Computed values

Within rev-vdW-DF2, PtPdSe4 (P21/c) (+1% biaxial strain in the (001) plane) is found to have an E$_{strained}$ − E$_{unstrained}$ of 1.529 meV per atom and a half-trace of the in-plane stress tensor (compression negative) of 1.132 GPa.
Al$_{3}$FeCo$_{2}$Ni$_{2}$ (No. 107) (uniaxially strained by +1.6% along [100]) was studied in EAM (force field), where its E$_{strained}$ − E$_{unstrained}$ equals 1.366 meV per atom and its uniaxial stress (+ tensile, − compressive) equals 2.125 GPa.
Within PET-MAD-S 1.6 (machine-learned potential), Al4P3As (Amm2) (+2% biaxial strain in the (001) plane, other dimensions held) is found to have an E$_{strained}$ − E$_{unstrained}$ of 8.713 meV per atom and a half-trace of the in-plane stress tensor (compression negative) of 3.183 GPa.
ZrSi5N8 (Pm) (+3% biaxial strain in the (010) plane) was studied in PET-OMAD-S (machine-learned potential), where its E$_{strained}$ − E$_{unstrained}$ equals 27.71 meV per atom and its half-trace of the in-plane stress tensor (compression negative) equals 12.48 GPa.